{"formula": "lone Mo adatom on a coherently strained 2 ML Mo overlayer on Ru(0001)", "xc": "r2SCAN+rVV10", "remark": "probably depends on the cell's size; the added element's arrangement is assumed", "nearest-neighbor Mo distance at the saddle point of the minimum-barrier hop [Å]": 2.38, "adatom height at the transition state of the easiest hop, relative to the clean surface's outermost atom [Å]": 1.80, "Bader charge in the transition state (TS) of the easiest hop [e]": -0.01, "abs(μ_spin) on the adatom (Hirshfeld, easiest-hop saddle) [μB]": 0.00}
{"formula": "single adsorbed tantalum atom on (110)-oriented molybdenum strained 3% in biaxial tension", "xc": "r2SCAN+rVV10", "shortest distance to an Mo atom at the most stable adsorption site [Å]": 2.47, "adatom height at the lowest-energy site, relative to the outermost atom of the clean surface [Å]": 1.82, "q_Bader at the most stable adsorption site [e]": 0.21, "unsigned Hirshfeld spin moment of the adatom in its ground-state adsorption site [μB]": 0.00}